Calculations on a surface Hf atom (bonded to 3 O and 4 F, and to F of the adsorbate; 2.2 Å below the adsorbate-free surface's top heavy atom) beside intact adsorbed hexafluorobutadiene on HfO2(-111) (monoclinic, fluorinated, F coverage 18.3 nm⁻²) (coverage 0.76 per nm²) with PBEsol ΔSCF on r²SCAN+rVV10 geometries (remark: its lab check passed, but had no case like this; the surface is metastable, as it has a lower form; its calibration, in a metal, may not carry over; less sure, as electrons probably drifted into a level that the hole pulls down; less sure for a transition metal in a compound) yield a Hf 4f7/2 BE (vs. E_vac of the adsorbate-free surface, one-point calibration to experiment) of 24.28 eV.